formula & symmetry & system & method & result \\
\hline
AgScSe$_2$ & R-3m & - & HSE06 & theoretical smallest valence-to-conduction band separation at the same k-point 2.54 eV \\
Mg2SeS & I-42d & temperature: 300 & HSE06 & lattice contribution to the thermal conductivity at 300 K, maximum over all directions (Boltzmann transport, HSE06) 13.90 W m⁻¹ K⁻¹; directionally averaged lattice thermal conductivity κ$_L$ of the isotopically pure crystal at 300 K from the HSE06 phonon BTE 14.51 W m⁻¹ K⁻¹; four-phonon scattering fraction for heat-carrying phonons at 300 K (BTE, HSE06) 8.6 %; thermal-conductivity-weighted median phonon mean free path at 300 K from HSE06 BTE calculations 101.3 nm; 300 K lattice thermal conductivity (LTC) along a from the Peierls–Boltzmann equation using HSE06 13.90 W m⁻¹ K⁻¹; lattice thermal conductivity κ$_b$ at 300 K from HSE06 BTE calculations 13.90 W m⁻¹ K⁻¹ \\
Mo$_2$SiAs(11-20) slab & P-6m2 & - & r2SCAN & γ$_{surf}$ 2.21 J m⁻² \\
Cu15Si4 & I-43d & (110) surface & r2SCAN & γ$_{surf}$ 1.61 J m⁻² \\